DFT results

oxidative addition RhH(CO)3(g) + CH3CH2I(g) → RhH(C2H5)I(CO)3(g); ωB97X-D3(BJ); net atomic charge of Rh in the product from Hirshfeld population analysis 0.27 e